Simulation summary

According to r2SCAN+rVV10, the etch step (*O)2Si(OH)2 + H2O(g) + H2O(g) → (*O)Si(OH)3 + *OH + H2O(g) (H2O breaking the Si-O back bond, with a second H2O as the proton's relay; once the site has reacted with 1 H2O) on α-cristobalite SiO2 (101) slab, NH2 coverage 4.9 nm⁻² (1.63 nm² surface cell) (remark: this method missed its lab check on barriers; a better way to the gas may need less; a higher saddle may lie on the way; a lower path may exist; the surface is metastable, as it has a lower form) has an overall activation energy (maximum energy rise from any state to any later state, desorption included) of 1.28 eV.

According to RPBE//rev-vdW-DF2, HCOO adlayer on the Rh(100) surface (surface cell area 1.16 nm²) has an E_f/adsorbate (mean) at 8.6 per nm², gas references H2O, CH4 and H2 of 2.62 eV and an E_f/adsorbate (mean) at 10.3 per nm², gas references H2O, CH4 and H2 of 3.08 eV.

According to LAK on r2SCAN geometries, an O atom (bonded to 3 Ga; 2.94 Å from the defect) at an O vacancy holding one H (charge +1; as H on metal; the missing O was bonded to 1 In and 2 Ga; nearest metals Ga at 1.7 Å, Ga at 1.8 Å, In at 2.6 Å, Ga at 3.3 Å and In at 3.7 Å) in non-crystalline In-Ga oxide of metal composition In:Ga = 1:5 (remark: such values missed their lab check; a learned potential made the glass) has an oxygen-17 quadrupolar coupling C_Q of 4.64 MHz.

At the ωB97M-V/SMD//B3LYP-D4 level, the second transition state in the aqueous cleavage of the Si-O bond of Si-OH at a corner of the cube Si8O12, whose other corners bear H (a cluster model of SiO2) by F⁻ (3 further explicit waters, etchant at 1 mol/L, associative path; at this point: Si-O breaks) shows a WBI of the Si–O bond to the leaving group of 0.12, an IAO charge on the central Si atom of 1.99 e and a leaving-oxygen IAO charge of -0.92 e.

At the r2SCAN meta-GGA level, Br trapped at a vacancy of Al in AlNi3 (Pm-3m, cubic) (nearest neighbors of Br: 12 Ni) (remark: run without spin, though r2SCAN would give the crystal moments) shows a Br Bader charge of -0.36 e and a QTAIM atomic basin volume of Br of 15.3 Å³.

At the ωB97M-V/C-PCM//B3LYP-D4 level, the aqueous etch step in which acetic acid breaks the Mo-O bond of the MoO3 model cluster MoO2(OH)-OMoO2OH (3 additional explicit waters, etchant concentration 1 mol/L, via initial coordination of the entering group to the metal) (remark: this method missed its lab check; includes the metal's uptake of water; the metal may hold too few waters; forms with a further bridge, which can be much lower, were left out) shows a Gibbs free energy of the reactant complex relative to the separated reactants at 25 °C of -10.8 kJ mol⁻¹, a ΔG‡(TS2) with respect to the separated reactants for Mo–O bond formation at 25 °C of -4.6 kJ mol⁻¹ and a ΔG(IM2) relative to isolated reactants (bond unbroken, new metal-bound group other than H₂O, T = 25 °C) of -32.3 kJ mol⁻¹.

According to r2SCAN+rVV10//rev-vdW-DF2, the elementary step HCOOH* → HCO* + OH* over Ru(10-15) in the presence of 8.9 preadsorbed CO species per nm² (surface cell area 1.35 nm²) (remark: the same calculation in rev-vdW-DF2 missed its lab check on clean surfaces' barriers; the barrier may be too high, as the path starts above the reactants' lowest state; the layer rearranges into a higher form than its reference, and a lower one may exist; the search may have missed a lower arrangement of the layer) has a ΔEa,app (covered − clean), with gas-phase reference states of 0.91 eV.

According to HSE06 ΔSCF on r2SCAN+rVV10 geometries, an O atom (bonded to N of the surface) of reacted O3 (split into OH (with H from the slab, on Si), O (on Si) and O (on N)) on β-Si3N4(0001) with 6.0 Si-H and 6.0 NH per nm² (adsorbed at an areal density of 0.67/nm²) (remark: its lab check passed, but had no case like this; other products may be lower; less sure, as electrons probably drifted into a level that the hole pulls down) has an O 1s BE (vs. E_vac of the adsorbate-free surface, one-point calibration to experiment) of 537.21 eV.

At the r2SCAN ΔSCF on r2SCAN+rVV10 geometries level, an N atom (in C9H17N2Zr; bonded to 2 C and Zr) of the adsorbed product of the step ZrCp(NMe2)3 → Zr(C5H5)(NMe2)2* + NMe2* on adsorbate-free Ge(100) with buckled Ge-Ge dimers in a p(2×2) arrangement (adsorbed at an areal density of 0.78/nm²) (remark: its lab check passed, but had no case like this; the product may have lower forms) shows a N 1s BE (vs. E_vac of the adsorbate-free surface, one-point calibration to experiment) of 403.33 eV.

At the B3LYP-D4/C-PCM with no outer waters level, [Rh(C6H5N3)(H2O)5]³⁺ in aqueous solution (octahedral, singlet, ligand bound by 1 ring N, protonated at ring N; ligand, in any protonation state: benzotriazole) shows an O–H bond length for the most positively charged H of 0.976 Å, a ZPE correction of 635.1 kJ mol⁻¹ and a CN of Rh of 6.

At the optB88-vdW on rev-vdW-DF2 geometries level, an ordered monolayer of the carboxylic acid C12H22O2 (R-COOH → RCOO* + ½ H2, R = undec-10-enyl) on clean iridium (111) surface (4.49 molecules/nm², 2 per cell) (remark: this kind of calculation missed its lab check; such changes were mostly too negative; noisy by about 0.05 eV) shows an overlayer-induced change in work function ΔW of -1.78 eV.

At the PBEsol ΔSCF on r2SCAN+rVV10 geometries level, an O atom (bonded to H and C) of intact adsorbed acetic acid on bare Pt(111) surface (adsorbed at an areal density of 0.94/nm²) shows an O 1s core-level binding energy relative to EF (calibrated against one experimental peak) of 532.92 eV.

At the rev-vdW-DF2//r2SCAN+rVV10 level, the etch step (*Si)GeCl3 + Cl(g) → *Si• + GeCl4(g) (Cl• breaking the last Ge-Si back bond, from the Ge side; once the site has reacted with 2 Cl2) on Si0.5Ge0.5(100)-(2×1) slab with every dimer atom bonded to a single Cl (one Ge at the site coordinated before the step to Cl at 2.17, 2.17 and 2.17 Å and Si at 2.52 Å, 1.22 nm² simulation cell) (remark: not checked against measurements; includes the strain of a crowded layer; its electronic state is in doubt; one random arrangement of the alloy) shows a reaction energy of the product desorption step of 0.31 eV.

At the DFT-LDA level, an anatase TiO2/GeO2 (100) superlattice (2 and 1 cation planes in turn, stress-free, space group Imma, the ideal anatase cell's axes) (remark: the same calculation in PBEsol on the r2SCAN+rVV10 structure missed its lab check) shows a high-frequency dielectric constant along a of 5.77, an optical dielectric constant along the b axis of 5.77 and an optical dielectric constant along the c axis of 5.51.

At the r2SCAN meta-GGA level, substitutional Be on the Ga site neighboring substitutional Ca on the Ga site in β-Ga2O3 (charge 0, at a 6-fold site of Ga and a 4-fold site of Ga, C1 symmetry, atom: the defect's Be, with 4 O as neighbours) shows a largest principal self-force constant with all other atoms frozen of 21.3 eV/Å², an intermediate principal value of the onsite force-constant tensor Φii (all other atoms clamped) of 18.6 eV/Å² and a self-force constant along the softest principal axis with the rest of the lattice frozen of 7.03 eV/Å².

At the TASK level, Si on Hf's site near the interface of monoclinic HfO2(001) on amorphous SiO2 (0.4 Å into the monoclinic HfO2 from interface 2, at a site bonded to 7 O) (remark: one site in one model; involves a charge at which the stack's own anions bond to each other; the same calculation in HSE06 missed its lab check) shows an Et − EV (+2/0, m-HfO2) of 0.36 eV.

At the ωB97M-V/SMD//B3LYP-D4 level, the aqueous cleavage of the Si-Cl bond of Si(SiH3)3-Cl (a cluster model of silicon after a halogen's etch) by HF (1 further explicit water, etchant at 1 mol/L, associative path) (remark: this method missed its lab check; in ωB97M-V/SMD it lies below a neighboring minimum, so is no barrier from that side) shows a G_rel of the Si–F bond-forming, H-transfer transition state TS1 (25 °C, zero at separated reactants) of 41.8 kJ mol⁻¹.

According to ωB97M-V/SMD//B3LYP-D4, the aq. reaction producing H2SO4 + SiH(OH)(GeH3)2 from S(O)2(OH)(OOH) + SiH2(GeH3)2 (1 M undissociated species in pure water, implicit solvent only) (remark: checked against only a few measurements) has a Gibbs free energy of reaction at 25 °C of -423.8 kJ mol⁻¹ and an electronic reaction energy ΔE of -430.1 kJ mol⁻¹.

According to HSE06 on r2SCAN geometries, an In atom (bonded to 7 O; to 5 O without the defect; 2.57 Å from the defect) at interstitial H (charge +1; as a hydroxyl; nearest metals Ga at 2.4 Å, In at 2.6 Å, In at 2.7 Å, In at 2.9 Å and Ga at 3.1 Å) in non-crystalline In-Ga oxide of metal composition In:Ga = 1:2 (remark: such values missed their lab check, which had only other elements; a learned potential made the glass) has a QCC C_Q for In-115 of 173 MHz.

According to rev-vdW-DF2, an ordered monolayer of the phosphonic acid C11H25O4P (R-PO(OH)2 → RPO3H* + ½ H2, R = 11-hydroxyundecyl) on clean gold (111) surface (3.92 molecules/nm², 2 per cell) (remark: this kind of calculation missed its lab check; such changes were mostly too negative; without the herringbone reconstruction) has an overlayer-induced change in work function ΔW of 0.14 eV.

At the r2SCAN+rVV10 level, polar orthorhombic (Pca21) ZrO2 with Sc on 6.25% of the cation sites and H on 3.12% of the anion sites (stress-free, one quasi-random Zr30Sc2O62H2 cell) shows a cell volume normalised by the number of cation sites of 33.81 Å³ and a mean polar displacement of the anions from their fluorite sites of 0.282 Å.

According to r2SCAN meta-GGA, an O atom (bonded to 1 In, 2 Ga and 1 Zn; 3.81 Å from the defect) at interstitial H (charge -1; as a hydroxyl; nearest metals Ga at 2.5 Å, In at 2.7 Å, In at 2.8 Å, In at 3.0 Å and Ga at 3.0 Å) in amorphous In-Ga-Zn oxide (In:Ga:Zn = 2:3:1) (remark: such values missed their lab check; a learned potential made the glass; it may ionize in a larger cell; metals trap two of the electrons, and in HSE06 such forms are almost never as stable as charge +1) has an oxygen-17 quadrupolar coupling C_Q of -1.71 MHz and a quadrupole asymmetry parameter η of 0.84.

According to ωB97M-V//ωB97X-D3(BJ), gaseous Co(NMe3) (name: (trimethylamine)cobalt) (remark: not checked against measurements) has an adiabatic IE of 5.65 eV.

At the PBEsol + defect scattering theory level, N at a vacancy of Au near Au on Al's site in AuAl (P21/m) (replacing one 2e Al atom whose nearest neighbor is Au at 2.59 Å, cell with β = 92°) (remark: not checked against measurements; may depend on the cell's size; probably only metastable against splitting into two defects) shows an average residual resistivity per at.% over crystal directions, dilute limit of 32.0 μΩ cm per at.%.

According to rev-vdW-DF2, an adlayer of CoCp on Co/Si-terminated CoSi2(110) (surface cell area 1.62 nm²) has an eΦ at an adsorbate coverage of 4.3 per nm² of 4.15 eV and an adsorbate Bader charge, averaged over the adlayer, at 4.3 adsorbates/nm² of -0.19 e.

At the r2SCAN+rVV10 level, an unsupported (100) nanosheet of 8 cation layers taken from cubic rock-salt ZnO (Fm-3m) (2×2 lateral supercell (A = 36 Å²), top and bottom surfaces each carrying 2 HF) (remark: not checked against measurements; sensitive to the arrangement of H; the k-mesh can miss a band edge) shows an ionisation energy (mean of both faces) of 4.33 eV, an average electron affinity (EA) of the top and bottom surfaces of 2.86 eV and a calculated VBM–CBM gap (counting any surface states) of 1.5 eV.

At the HSE06 on r2SCAN geometries level, a Zn atom (bonded to 3 O; to 4 O without the defect; 2.31 Å from the defect) at an O vacancy (charge 0; the missing O was bonded to 2 In and 1 Zn; nearest metals In at 1.9 Å, Zn at 2.3 Å, Zn at 2.6 Å, In at 2.7 Å and Zn at 3.2 Å) in amorphous indium gallium zinc oxide with an atomic ratio of In:Ga:Zn = 2:1:2 (remark: such values missed their lab check; a learned potential made the glass; it may ionize in a larger cell) shows a C_Q(⁶⁷Zn) of 49.2 MHz.

According to PBEsol on HSE06 geometries, substitutional Sn on the In site neighboring a P monovacancy in zinc-blende InP (charge +1, spin 1/2, about Cs symmetry, nucleus: P with 3 In at 2.57 Å and 1 Sn at 2.61 Å, 4.83 Å from the atom with the most spin) (remark: this charge is never the stable one; the isotropic part lacks core polarization; in a test radical the isotropic part was over 25% off the all-electron value) has a ³¹P Fermi contact hyperfine constant of 81.6 MHz and a dipolar ³¹P hyperfine coupling T (A∥ = A_iso + 2T) of 8.66 MHz.

According to ωB97M-V/SMD//B3LYP-D4, the first transition state in the aqueous oxidation of the Ga-P bond of GaCl2(H2O)-PH2 (a cluster model of GaP) by H2O2 (3 further explicit waters, etchant at 1 mol/L, multistep oxidation; at this point: H transfer) has a WBI of the Ga–P bond to the leaving group of 0.80, an IAO charge on the central Ga atom of 0.85 e and a leaving-phosphorus IAO charge of 0.07 e.

At the r2SCAN meta-GGA level, interstitial B near the interface of amorphous SiO2 on amorphous InGaZnO4 (0.6 Å into the amorphous SiO2 from interface 2, bonded to 3 O at charge +3, bonded to 3 O at charge +1) (remark: one site in one model; one charge is only metastable; includes a wider rearrangement of the stack; the defect moves or rebonds away from this site; not converged with the cell's size; an unsure charge correction; the same calculation in HSE06 missed its lab check) shows a (+3/+2) charge transition level above the a-InGaZnO4 VBM of 3.68 eV and a (+3/+1) charge transition level above the a-InGaZnO4 VBM of 2.31 eV.

At the LAK on r2SCAN+rVV10 geometries level, WSe2 (2H polytype, P63/mmc) containing 5.0×10²⁰ Cl atoms per cm³ on 1.56% of its Se lattice sites (layered bulk, periodic dopants (q = 0), undoped r2SCAN+rVV10 cell, w/o SOC) (remark: the same calculation in HSE06 missed its lab check) shows an electron optical mass (pristine host, rigid-band model, same carrier concentration) of 0.557 m₀ and an unscreened plasma energy of the undoped host in the rigid-band approximation at the same electron concentration of 1.12 eV.

According to r2SCAN-D4/SMD//B3LYP-D4, aqueous hydrolytic cleavage of the Si-O bond of SiF3-OSi(OH)3 (SiO2 cluster model) with acetic acid assistance (with 3 extra explicit water molecules and 1 M etchant, via an associative route) (remark: this method missed its lab check; a lower path may exist) has a Gibbs energy of activation at 25 °C taken as the largest increase from the reactants or any preceding minimum of 30.9 kJ mol⁻¹ and a common logarithm of the transition-state theory (TST) rate per bond per second in 1 molar etchant at 25 °C of 7.4.